First-principles data

formula, system, method, remark, result
"SiO2(101) (α-cristobalite, 4.9 single silanols/nm²)", "band of the Si-O stretch of OH bonded to Si (mixed with the bend of OH bonded to Si; motion of the slab's own bonds; the higher in wavenumber of 2 such; 4 modes per cell) at the reacting site after the step O-H* + Si(nPr)(OMe)3 → O-Si(nPr)(OMe)2* + MeOH, slab model with a cell area of 1.6 nm²", r2SCAN+rVV10, not checked against measurements; the product may have lower forms, infrared intensity per cell for polarization perpendicular to the surface 190 km/mol
otherwise hydrogen-terminated Si(110) surface, "band of the Si-H stretch of SiH bonded to Ge and two Si (one mode per cell) at the reacting site after the step SiH2Cl2(g) → SiH2Cl* + Cl* (at two bonded surface atoms (bare Si and bare Ge)), slab model with a cell area of 1.3 nm²", rev-vdW-DF2, not checked against measurements; the product may have lower forms, infrared intensity per cell for polarization perpendicular to the surface 4.3 km/mol
amorphous Si3N4 with 4.3 NH2/nm² and 4.3 NH/nm², "band of the rock of CH3 bonded to N (the 2nd highest in wavenumber of 4 such; one mode per cell) at the reacting site after the step N-H* + Hf(NMe2)4 → N-Hf(NMe2)3* + HNMe2, slab model with a cell area of 1.2 nm²", PBEsol, "not checked against measurements; one small patch, and a learned potential made the glass; the product may have lower forms", infrared intensity per cell for polarization perpendicular to the surface 1.8 km/mol
adsorbate-free monoclinic HfO2(-111), "band of the umbrella of CH3 bonded to Si (3 modes per cell) at the reacting site after the step SiMe3Cl → SiMe3* + Cl*, slab model with a cell area of 1.3 nm²", r2SCAN+rVV10, not checked against measurements; the product may have lower forms, infrared intensity per cell for polarization perpendicular to the surface 21 km/mol
clean Ru(0001) surface, "band of the C-H stretch of CH bonded to two C and Ru (the higher in wavenumber of 2 such; 5 modes per cell) at the reacting site after the step RuCp2 → Ru(C5H5)* + C5H5*, slab model with a cell area of 1.0 nm²", rev-vdW-DF2, not checked against measurements; the product may have lower forms, infrared intensity per cell for polarization perpendicular to the surface 1.6 km/mol
amorphous InGaZnO4 with 6.9 OH per nm², "band of the bend of OH bonded to Ga (the lower in wavenumber of 2 such; one mode per cell) at the reacting site before the step O-H* + TiCl4 → O-TiCl3* + HCl, 1.2 nm² cell", PBEsol, "not checked against measurements; one small patch, and a learned potential made the glass; rough, from few k-points", "infrared band strength per cell, summed over the two in-plane axes 80 km/mol"